Calculated properties

When MgZrIrIn (space group F-43m) is calculated with HSE06, the calculated minimum direct energy gap is 1.851 eV.
When the (010) TlAg<sub>2</sub>AsS<sub>4</sub> surface (space group I222) (film 13.6 angstroms in thickness) is calculated with r2SCAN (remark: doubtful: the cells may differ in a second way, such as a distortion that only some of them made, so their differences needn't come from the stated change), the calculated minimum direct energy gap is 1.501 eV.
We ran SCAN on the (100) AlGaBAs<sub>3</sub> surface (space group Imm2) (film 11.3 angstroms in thickness) (remark: doubtful: the gap is so narrow that the bands may be crossed or inverted) and found that its calculated minimum direct energy gap is 0.858 eV.
When the (010) Sn<sub>4</sub>AuSb<sub>3</sub> surface (space group Pmn2<sub>1</sub>) (film 8.0 angstroms in thickness) is calculated with r2SCAN, the calculated minimum direct energy gap is 0.551 eV.
When the (010) InSrClBr<sub>2</sub> surface (space group P2<sub>1</sub>/m) (film 14.1 angstroms in thickness) is calculated with HSE12+SOC, the calculated minimum direct energy gap is 4.280 eV.
We ran r²SCAN+D3(BJ)-ATM on the (001) face of Ca<sub>2</sub>SiS<sub>4</sub> (calcium thiosilicate) (space group Fddd) (film 11.2 angstroms in thickness) and found that its calculated minimum direct energy gap is 3.136 eV.
When the (100) Cs<sub>4</sub>Cl<sub>3</sub>Br surface (space group I4/mmm) (film 10.5 angstroms in thickness) is calculated with r2SCAN, the calculated minimum direct energy gap is 5.036 eV.
We ran HISS on the (10-10) K<sub>2</sub>HF surface (space group R-3m) (film 6.7 angstroms in thickness) and found that its calculated minimum direct energy gap is 2.933 eV.